We ran DFT-r2SCAN on AuZn<sub>2</sub>AlTe<sub>4</sub> [I-42m, No. 121] and found that its hole effective mass (harmonic mean over directions) is 0.250 m_0.